DFT results

1. NaLi₂N₉ in C2/m: PET-OMAD-S (machine-learned potential) V/N 12.0 Å³/atom